compound	symmetry	case	method	remark	result
a-Ga-Zn-O (cation ratio Ga:Zn = 2:1)	-	Zn atom (bonded to 4 O; 3.98 Å from the defect) at an O vacancy holding one H (charge +1; as H on metal; the missing O was bonded to 2 Ga and 1 Zn; nearest metals Ga at 1.7 Å, Zn at 1.8 Å, Ga at 3.0 Å, Zn at 3.3 Å and Ga at 3.5 Å)	r2SCAN	not checked against measurements; a learned potential made the glass; without the cell's charged background, about 0.2 eV higher per unit of positive charge; with the core hole its sign may differ	initial-state Zn 1s binding-energy shift (relative to its element's mean in the defect-free film) -0.54 eV; initial-state Zn 1s binding-energy shift (relative to the same atom without the defect) -0.17 eV
NbAs	I41md	free-standing 0.68 nm thick (112) film, 6 atomic layers, unlike faces with the top one Nb-terminated, with 3.2 F atoms/nm² adsorbed in an ordered layer on the top face	PBEsol on rescaled r2SCAN geometries	functionals differ widely on its moments	density of states at the Fermi level (per atom of the conductor) 0.957 states/(eV atom)
dissociation step *SiH(CH₃)₃ → *SiH(CH₃)₂ + *CH₃ on Si/Ir(111) with 7.8 Si atoms per nm² already on the surface	-	1.03 nm² cell	rev-vdW-DF2	-	Si-C distance in the transition state (breaking bond) 2.55 Å; magnitude of the transition state's imaginary frequency (rigid slab) 189 cm-1; net Bader charge on the adsorbate in the transition state -0.08 e; zero-point correction to the forward barrier -0.05 eV
aminated monoclinic-phase HfO₂(001) surface with 3.8 nm⁻² bridging NH₂ plus 3.8 nm⁻² bridging OH	-	band of the Hf-N stretch of NH2 bonded to two Hf (one mode per cell) at the reacting site after the step N-H* + MoO2Cl2 → N-MoO2Cl* + HCl, 1.1 nm² cell	PBEsol	the product may have lower forms	mean length of the stretching bonds 2.188 Å
a-Ga-Zn-O (cation ratio Ga:Zn = 1:2)	-	Ga atom (bonded to 4 O at 1.83 to 1.89 Å) (the higher in coupling of 2 such), defect-free, quenched sample 5	LAK on r2SCAN geometries	such values missed their lab check; a learned potential made the glass	quadrupole coupling C_Q of ⁷¹Ga 14.2 MHz
CH₂CH₂I on the (0001) surface of ruthenium precovered with 4.9 C₂H₅ species per nm²	-	1.02 nm² cell	RPBE//rev-vdW-DF2	the same calculation in rev-vdW-DF2 missed its lab check on clean surfaces; an adsorbed state may be short-lived; the layer has a lower arrangement that the search missed; the search may have missed a lower arrangement of the layer	formation energy (against CH4(g), HI(g) and H2(g)) 3.36 eV
H-covered Si(111)	-	reaction SnH4(g) + H* → SnH3* + H2(g) (exchange with a surface group; the molecule's Sn atom gives one of its own H atoms to the leaving group, and takes the surface's) at a surface Si atom, 1.15 nm² cell	RPBE//r2SCAN+rVV10	not checked against measurements	adsorption energy before reaction (negative if bound) 0.09 eV; reaction energy (from the separated reactants to the separated products) -0.19 eV; reaction energy (from the separated reactants to the adsorbed products, before desorption) -0.19 eV; desorption energy of the gaseous product 0.00 eV
theta-Al2O3	C2/m	Hf on Al's site next to N on O's site, in its lowest form at each charge	HSE06	the supercell may bias an open shell's anisotropy; not checked against measurements	slope of the formation energy with tensile biaxial strain in the (001) plane (charge -1, Fermi level at the valence band top) -337 meV/%; slope of the formation energy with tensile strain under uniaxial stress along [100] (charge -1, Fermi level at the valence band top) -103 meV/%
4H-SiC	P6₃mc	B-B pair (B(Si)–B(C)), 4H polytype, charge 0, Cs symmetry	RPBE at r2SCAN's lattice	-	mean distance from B to 3 C neighbours (for the defect's B nearest to C) 1.640 Å; mean distance from B to 3 Si neighbours (for the defect's B nearest to Si) 1.930 Å
cubic diamond (C)	-	Nb on a lattice site, charge 0, spin 1/2, about D2d symmetry	DD-PBE0 on HSE06 geometries	-	net spin on all the C atoms 0.34 electrons; net spin on all the Nb atoms 0.66 electrons
interstitial H near the interface of Al2O3 on 4H-SiC(0001)	-	2.4 Å into the amorphous Al2O3 from interface 2, the C face, (000-1), of 4H-SiC against Al2O3, bonded to 1 O at charge +1, bonded to 2 Al at charge -1	HISS	one site in one model; shallow levels aren't counted; its depth differs with its charge	stable charge with the Fermi level at the VBM of 4H-SiC 1 e; stable charge with the Fermi level at the CBM of 4H-SiC -1 e
a free-standing (101) film of 8 cation layers cut from polar orthorhombic (Pca21) Hf0.5Zr0.5O2	-	polar axis c, Hf and Zr in alternate planes, at -3% biaxial strain, bare	r2SCAN+rVV10	this method missed its lab check; it may have no barrier to the lower form; only metastable	change from the bulk in the spacing between cation layers 7 and 8 (counted from the polarization's positive face) -7.6 %
α-cristobalite SiO₂(101) slab with single (Q3) silanols at a coverage of 4.9 nm⁻²	-	O atom (in C10H24N3O3W; bonded to O and C) of the adsorbed product of the step O-W(NtBu)2(NMe2)* + O3 → O-W(NtBu)2(NMeCH2-OOOH)* (earlier: W(NtBu)2(NMe2)2 binds at O-H and loses NMe2 as HNMe2), coverage 0.61 per nm²	PBEsol ΔSCF on r2SCAN+rVV10 geometries	not checked against measurements; the product may have lower forms; less sure, as electrons probably drifted into a level that the hole pulls down	core-level O 1s binding-energy shift (relative to O bonded to O in gaseous O3) -2.38 eV
Br-covered Rh(111) at a coverage of 16.1 Br atoms/nm², starting from the clean surface	-	reaction HBr(g) → Br(surface) + 1/2 H2(g), 0.75 nm² cell	RPBE//r2SCAN+rVV10	r2SCAN+rVV10 missed its lab check; a rebuilt layer, which a real surface needn't reach; r2SCAN+rVV10's magnetism here may be an artefact	mean reaction energy (from zero up to this coverage) -0.10 eV
CdSe	F-43m	in tension along [110], other stresses relaxed	r2SCAN	-	strain energy (at 15% tensile strain) 67.3 meV/atom; strain energy (at 17.5% tensile strain) 86.0 meV/atom; strain energy (at 20% tensile strain) 104.7 meV/atom; strain energy (at 22.5% tensile strain) 122.6 meV/atom
SiO₂/Si(001) system with nitrogen incorporation	-	Si atom (bonded to 4 O at 1.61 to 1.63 Å; bonded to the added O; 5.7 Å into the amorphous SiO2 from the other interface) at a Si dangling bond (backed by three O) with added OH (charge 0; 5.4 Å into the amorphous SiO2 from the interface) in a stack	HSE06 ΔSCF	atoms' shifts narrowly missed their lab check; one small model of the interface; the frozen core made Si's shifts 12% too large in test molecules; includes this model's interface dipole	core-level Si 2p binding-energy shift (relative to the mean line inside the Si without the defect) 3.89 eV
ZrF₂* on Al-terminated D0₂₃ (tI16) ZrAl₃(110)	-	-	RPBE//rev-vdW-DF2	the same calculation in rev-vdW-DF2 missed its lab check	formation energy (against Zr(s), HF(g) and H2(g)) -3.85 eV
gas-phase dissociative electron attachment e⁻ + TiEt4 → TiEt3 + C2H5⁻	-	-	B2GP-PLYP-D3(BJ)//ωB97X-D3(BJ)	not checked against measurements	thermochemical threshold energy at 0 K 3.03 eV
Nb at an Ti site in a-TiSi	-	mean over sites	PBEsol on r2SCAN geometries	not checked against measurements; a learned potential made the glass; sites were chosen for an easy hop of the host's atom	binding energy to a neighbouring Ti vacancy (positive if they attract) 0.03 eV; barrier to hop into a neighbouring Ti vacancy 1.14 eV; activation energy of the vacancy hop relative to Ti's own (barrier difference less binding) 0.22 eV
reaction HfI4(g) + 7/3 SiH3CH3(g) → HfSi(s) + 4/3 SiI3CH3(g) + 3 H2(g) + CH4(g)	-	-	rev-vdW-DF2	this method missed its lab check, putting depositions too far uphill	electronic reaction energy -0.04 eV; reaction free energy with each gas at 1 bar (200 °C) -0.87 eV; reaction free energy with each gas at 1 bar (300 °C) -1.03 eV; reaction free energy with each gas at 1 bar (400 °C) -1.20 eV
conversion of surface-bound N₂O to surface-bound N₂ and one O adatom on Mo(110) with acac preadsorbed at an areal density of 2.3 nm⁻²	-	1.75 nm² cell, acac: acetylacetonate	optB88-vdW//rev-vdW-DF2	the same calculation in rev-vdW-DF2 missed its lab check on clean surfaces' barriers; the layer rearranges into a higher form than its reference, and a lower one may exist; the layer has a lower arrangement that the search missed	reverse activation barrier from the separately adsorbed products 2.70 eV
B1 MgO	-	Ti at the Mg position, charge +1, spin 1/2, about D4h symmetry, nucleus: O with 1 Ti at 2.01 Å and 5 Mg at 2.14 to 2.21 Å, 2.01 Å from the atom with the most spin, mean of 2 alike	r2SCAN on HSE06 geometries	-	quadrupole coupling eQVzz/h of ¹⁷O -0.16 MHz; net spin on the atom (in its Voronoi cell) -0.009 electrons
aqueous reaction Si(NH₂)(OH)₂-NHSiH₃ + F⁻ + NH₄⁺ (Si–N cleavage, silicon nitride cluster model)	-	3 further explicit waters, etchant at 1 mol/L, its parts already together, associative path	ωB97M-V/SMD//B3LYP-D4	this method missed its lab check	electronic energy of the product complex relative to the separated reactants -108.5 kJ/mol
perovskite cell of 8 BaTiO₃ units with co-substitution of 1 Ba by Bi and 1 Ti by Sc	-	one quasi-random cell, stress-free, space group R3m, pseudocubic axes a ≤ b ≤ c	LDA	not checked against measurements	lattice constant a 3.965 Å; lattice constant b 3.965 Å; lattice constant c 3.965 Å; volume per formula unit 62.31 Å³; mean bond angle at the anions that join octahedra 172.0 degrees; largest deviation of a cell angle from 90° 0.2 degrees
gaseous LaCl3(NHMe2)	-	name: trichloro(dimethylamine)lanthanum	G0W0@ωB97X-D3(BJ)//ωB97X-D3(BJ)	not checked against measurements	binding energy of occupied level 1 (counted from the highest, with levels of like energy grouped) 10.9 eV; binding energy of occupied level 2 (counted from the highest, with levels of like energy grouped) 11.2 eV; binding energy of occupied level 3 (counted from the highest, with levels of like energy grouped) 11.6 eV; binding energy of occupied level 4 (counted from the highest, with levels of like energy grouped) 11.6 eV; binding energy of occupied level 5 (counted from the highest, with levels of like energy grouped) 11.7 eV; binding energy of occupied level 6 (counted from the highest, with levels of like energy grouped) 11.9 eV
aqueous-phase scission of the silicon–germanium bond in Si(OH)₃-Ge(SiH₃)₃ (a molecular model for SiGe) by the OH⁻ ion	-	3 further explicit waters, etchant at 1 mol/L, associative path	LC-ωPBE-D3(BJ)/SMD//B3LYP-D4	this method missed its lab check; ωB97M-V's barriers for Ge and SiGe are far above those from measured etch rates	Gibbs energy barrier at 25 °C (largest rise from the reactants or any minimum reached first) 58.7 kJ/mol; log10 of the Eyring rate per bond in s⁻¹ (25 °C, 1 mol/L of etchant) 2.5
bare (110) face of In₀.₅Ga₀.₅As	-	surface As atom (bonded to 2 Ga and In, and to Mo of the adsorbate; 0.4 Å below the adsorbate-free surface's top heavy atom) beside intact adsorbed MoO2Cl2, coverage 0.69 per nm²	HSE06 ΔSCF on r2SCAN+rVV10 geometries	its lab check passed, but had no case like this; the alloy is an ordered stand-in; its calibration, in a metal, may not carry over	core-level As 3d5/2 binding energy (from the vacuum level of the adsorbate-free surface, calibrated to one measured line) 46.00 eV
α-quartz GeO2	P3121	Al on Ge's site next to P on Ge's site, charge 0, C1 symmetry, atom: the defect's P, with 4 O as neighbours	r2SCAN	-	single-atom (Einstein) wavenumber (stiffest axis, with all other atoms held) 809 cm-1; single-atom (Einstein) wavenumber (middle axis, with all other atoms held) 713 cm-1; single-atom (Einstein) wavenumber (softest axis, with all other atoms held) 701 cm-1
hexafluorobutadiene adsorbed on bare θ-TaN(0001), ending in Ta	-	coverage 1.12 per nm², intact	r2SCAN+rVV10	the surface is metastable, as it has a lower form; at best metastable, as a reacted form is lower in r2SCAN+rVV10	net Bader charge on the adsorbate -0.09 e; work function change on adsorption 0.10 eV
a-In-Zn-O (cation ratio In:Zn = 1:5)	-	O atom (bonded to 2 In and 2 Zn; 3.99 Å from the defect) at an O vacancy (charge 0; the missing O was bonded to 1 In and 3 Zn; nearest metals Zn at 1.7 Å, Zn at 1.9 Å, Zn at 2.0 Å, In at 2.6 Å and Zn at 3.1 Å)	LAK on r2SCAN geometries	such values missed their lab check; a learned potential made the glass; it may ionize in a larger cell	quadrupole coupling C_Q of ¹⁷O -2.44 MHz
a free-standing (101) film of 12 cation layers cut from polar orthorhombic (Pca21) ZrO2	-	polar axis c, bare, faces named by its polarization as cut	r2SCAN+rVV10	not checked against measurements; the film left that phase as it relaxed, and what it became depends on the search	vacuum level at the polarization's positive face minus that at its negative face -0.01 eV
gaseous PMe2	-	name: dimethylphosphorus	binary-encounter-Bethe (BEB) theory on Hartree-Fock orbitals with an ωB97M-V threshold	this method missed its lab check	peak total electron-impact ionization cross section 9.75 Å²